Computed values

DFT-r2SCAN gives a neutral vacant oxygen site (Vac<sub>O</sub>) in La<sub>2</sub>ZrO<sub>5</sub> (space group C2/c) a change in net magnetic moment per vacancy of 0.00 μB.
r²SCAN+rVV10 gives a neutral vacant copper site (Vac<sub>Cu</sub>) in CuHg<sub>2</sub>AlTe<sub>4</sub> (space group I-4) a change in net magnetic moment per vacancy of 0.00 μB.
DFT-r2SCAN gives a neutral vacant gallium site (Vac<sub>Ga</sub>) in LaAu<sub>11</sub>Ga (space group C2/m) a change in net magnetic moment per vacancy of 0.00 μB.
r²SCAN+rVV10 predicts that a neutral vacant sulfur site (Vac<sub>S</sub>) in BaCdS<sub>2</sub> (space group Pnma) has a change in net magnetic moment per vacancy of 0.00 μB.
DFT-r2SCAN gives a neutral vacant nickel site (Vac<sub>Ni</sub>) in Dy<sub>2</sub>Ni<sub>3</sub>Si<sub>5</sub> (space group Ibam) (remark: 4f moments left out) a change in net magnetic moment per vacancy of 0.00 μB.
r²SCAN+rVV10 predicts that a neutral vacant oxygen site (Vac<sub>O</sub>) in TiO<sub>2</sub>(B) has a change in net magnetic moment per vacancy of 0.00 μB.
DFT-r2SCAN predicts that a neutral vacant lead site (Vac<sub>Pb</sub>) in Pb<sub>5</sub>Zr<sub>2</sub>Ti<sub>3</sub>O<sub>15</sub> (space group Cm) has a change in net magnetic moment per vacancy of 0.00 μB.
r²SCAN+rVV10 gives a neutral vacant silver site (Vac<sub>Ag</sub>) in AgCuZnSiTe<sub>4</sub> (space group I-4) a change in net magnetic moment per vacancy of 0.00 μB.
DFT-HSE06 predicts that a neutral vacant oxygen site (Va<sub>O</sub>) in tetragonal scheelite BiVO<sub>4</sub> has a change in net magnetic moment per vacancy of 0.00 μB.
DFT-r2SCAN gives a neutral vacant chromium site (Vac<sub>Cr</sub>) in CrSb<sub>2</sub>S<sub>4</sub>Br (space group C2/m) a change in net magnetic moment per vacancy of 2.59 μB.
DFT-r2SCAN gives a neutral O vacancy in LiNi9O10 (space group P-1) a change in net magnetic moment per vacancy of 2.09 μB.
DFT-r2SCAN gives a neutral vacant nitrogen site (Vac<sub>N</sub>) in Li<sub>3</sub>BN<sub>2</sub> (space group P4<sub>2</sub>/mnm) a change in net magnetic moment per vacancy of 1 μB.